Calculated properties

We ran r²SCAN on W3Re2B2 (C2/c) (no spin) and found that its E_form is -0.18 eV atom⁻¹.